DFT results

crystal & space group & case & method & result & experimental value \\
\hline
Si2AsP & - & sheet & PET-OMAD-S (machine-learned potential) & formation enthalpy -0.09 eV atom⁻¹ & - \\
AlN & F-43m & (110) surface, 7.8 Å film & LAK & electron affinity 2.80 eV & AlN (P63mc): electron affinity 1.9 eV \\
MoW(100) surface & Cmmm, no. 65 & 4.7 Å film & EAM (force field) & E$_{surf}$ 2.76 J/m² & - \\
lanthanum lutetium oxide (LaLuO$_3$) & P3m1, no. 156 & - & MACE-MPA-0+D3(BJ) (machine-learned potential) & mean atomic volume 14.3 Å^3/atom & - \\